At the r2SCAN+rVV10 level, Rb4U3PuSe8 (R-3m) shows a calculated band gap of 0.00 eV.
According to r2SCAN+U, NaLi2CeI6 (R3) has a magnetisation of 0.032 T.
According to DFT-r2SCAN, TmRuB2 (Pnma) has a quadrupole coupling size (B) of 0.344 MHz and a highest NQR line (B) of 0.186 MHz.
At the DFT-HSE06 level, Tl2CoF4 (C2/m) shows a calculated band gap of 3.92 eV.
At the r2SCAN shifted to the HSE06 gap level, B5CdO10Sm (P2_1/c, monoclinic) shows a refractive index at long wavelengths of 1.75, an electronic permittivity of 3.06, a refractive index at 589 nm of 1.76, a birefringence at long wavelengths of 0.032, a birefringence at 589 nm of 0.034 and a Abbe number of 72.
At the DFT-r2SCAN level, the ruthenium niobium oxide RuNbO4 (I4_1md, tetragonal) shows a log moment slope with log volume of 0.13 and a hydrostatic bulk modulus of 251 GPa.
At the DFT-r2SCAN level, Sc2Co3Ga4 intermetallic (Fmmm, orthorhombic) shows an electrons per atom (filled shells, Ga 4p) of 2.4 and a band centre from the Fermi level (filled shells, Ga 4p) of -3.68 eV.
At the DFT-HSE06 level, BrN2Nd3Se (Pnma, orthorhombic) (remark: 4f levels left out) shows a calculated least direct gap of 1.84 eV.
At the DFT-r2SCAN level, the lithium copper selenide LiCuSe (Pnma, orthorhombic) shows a mean Bader charge (Li) of 0.89 e, a mean Bader charge (Cu) of 0.26 e and a mean Bader charge (Se) of -1.16 e.
According to DFT-r2SCAN, Cu2La2O2STe (P4mm, tetragonal) has a calculated least direct gap of 1.60 eV and a calculated band gap with spin-orbit coupling of 1.47 eV.
At the DFT-HSE06 level, Hf2SbTe2 (P2_1/m, monoclinic) shows a calculated band gap of 0.00 eV.
According to r2SCAN+rVV10, EuHI (P4/nmm, tetragonal) has a quadrupole coupling size (H) of 0.0041 MHz, a highest NQR line (H) of 0.003 MHz, a field gradient Vzz (I) of -1.10 ×10²¹ V/m², a field gradient's asymmetry (I) of 0.00, a quadrupole coupling size (I) of 18.3 MHz and a highest NQR line (I) of 5.48 MHz.
According to GW (G₀W₀@r2SCAN), AsSiTe3 (R-3, rhombohedral) has a calculated least direct gap of 1.17 eV, a quasiparticle weight at valence top of 0.76, a quasiparticle weight at conduction bottom of 0.77, a calculated band gap with spin-orbit coupling of 0.94 eV and a calculated least direct gap with spin-orbit coupling of 0.99 eV.
According to DFT-r2SCAN, the yttrium hafnium niobium nitride Y2HfNbN4 (P2/m, monoclinic) has an elastic constant (C44) of 175 GPa, an elastic constant (C55) of 175 GPa, an elastic constant (C66) of 151 GPa, an elastic constant (C15) of -26.3 GPa, an elastic constant (C25) of 28.4 GPa and an elastic constant (C35) of 0.1 GPa.
At the DFT-r2SCAN level, CaPt2Zn5 intermetallic (Immm, orthorhombic) shows a shear modulus of 24.0 GPa, a Young's modulus of 65.0 GPa, a Poisson ratio of 0.36, a density of 8.91 g/cm³, a hydrostatic bulk modulus of 72.9 GPa and a universal anisotropy index of 0.42.
According to DFT-r2SCAN, NiMnSe2 (P-3m1) has a net moment of 0.75 μB per atom.
At the r2SCAN+rVV10 level, Cs2HIS (P2_1/m, monoclinic) shows a hole mass (at 3° from the normal to the bc plane) of 2.6 m_e, a hole mass (along b) of 5.1 m_e and a hole mass (at 3° from c) of 6.2 m_e.
At the DFT-r2SCAN level, Y2ZrZn3 intermetallic (P-3m1, trigonal) shows a states at the Fermi level per eV per atom of its element (Y 4d) of 0.78, a states at the Fermi level per eV per atom of its element (Zr 4d) of 0.74 and a states at the Fermi level per eV per atom of its element (Zn 3d) of 0.011.
According to r2SCAN shifted to the HSE06 gap, the strontium yttrium silver sulfide SrYAgS3 (P2_1/m, monoclinic) has a calculated onset above band gap of 0.61 eV, an onset of direct absorption at 10 per μm of 3.77 eV, a direct absorption at 589 nm of 0.017 per μm and an efficiency of an ideal solar cell 0.5 μm thick by direct absorption of 7.5 %.
According to DFT-r2SCAN, Sr2ScRhO6 (Fm-3m) has an electrons per atom (filled shells, Sc 3d) of 1.3, a band centre from the Fermi level (filled shells, Sc 3d) of -3.49 eV, an electrons per atom (filled shells, Rh 4d) of 6.6, a band centre from the Fermi level (filled shells, Rh 4d) of -4.56 eV, an electrons per atom (filled shells, O 2p) of 5.0 and a band centre from the Fermi level (filled shells, O 2p) of -2.94 eV.
According to DFT-HSE06, CsCoCl3·2H2O (Pcca, orthorhombic) has a calculated band gap of 4.67 eV.
According to r2SCAN+rVV10, C6H11N7O4 (P-1, triclinic) has an energy above hull of 43 meV/atom, a cohesive energy of 4.69 eV/atom and a density of 1.74 g/cm³.
According to DFT-r2SCAN, the potassium zinc germanide KZn2Ge2 (I4/mmm, tetragonal) has a mean Bader basin volume (K) of 18.0 Å³, a mean Bader basin volume (Zn) of 17.1 Å³ and a mean Bader basin volume (Ge) of 24.9 Å³.
According to r2SCAN+rVV10, C22H20F4I2N4O2 (P-1) has a gap slope with pressure of -62.1 meV/GPa, a calculated gap slope with log volume of 0.70 eV, a calculated least direct gap slope with log volume of 0.79 eV and a hydrostatic bulk modulus of 11.2 GPa.
According to DFT-r2SCAN, BaRhSn intermetallic (P2_1/c, monoclinic) has an electrons per atom (filled shells, Ba 5p) of 6.0, a band centre from the Fermi level (filled shells, Ba 5p) of -13.64 eV, an electrons per atom (filled shells, Rh 4d) of 8.7, a band centre from the Fermi level (filled shells, Rh 4d) of -1.92 eV, an electrons per atom (filled shells, Sn 5s) of 1.6 and a band centre from the Fermi level (filled shells, Sn 5s) of -7.34 eV.
According to DFT-r2SCAN, LaMgCu2 (R-3m) has a volume of 20.9 Å³ per atom.
According to DFT-HSE06, CrMgO12P3Ti (R3c, rhombohedral) has a calculated band gap of 3.81 eV.
At the DFT-r2SCAN level, the scandium hafnium copper silicide Sc2HfCu4Si4 (Immm, orthorhombic) shows an energy of formation of -0.62 eV per atom.
At the r2SCAN+U+rVV10 level, NaAgFeBr5 (C2/c) shows an electron density of states mass of 8.2 m_e, an effective density of conduction states at 300 K of 5.9e+20 per cm³, a distance to the next conduction band of its spin of 0.00 eV, a hole mass of 2.6 m_e, a hole density of states mass of 5.1 m_e and an effective density of valence states at 300 K of 2.9e+20 per cm³.
According to DFT-r2SCAN, Mg4Pt2Ag3 intermetallic (C2/m, monoclinic) has a mean Bader charge (Mg) of 1.59 e, a mean Bader charge (Pt) of -2.10 e and a mean Bader charge (Ag) of -0.72 e.
At the DFT-r2SCAN level, YSc2Ga2 (P4/mbm) shows a resistivity times mean free path along worst axis of 48.3 ×10⁻¹⁶ Ω m² and a spin polarisation of current of -15 %.
According to DFT-r2SCAN, the dysprosium manganese germanide DyMn2Ge2 (I4/mmm, tetragonal) has a states at the Fermi level per eV per atom of its element (Dy 5d) of 0.65, a states at the Fermi level per eV per atom of its element (Mn 3d) of 0.60, a states at the Fermi level per eV per atom of its element (Ge 4s) of 0.029 and a states at the Fermi level per eV per atom of its element (Ge 4p) of 0.18.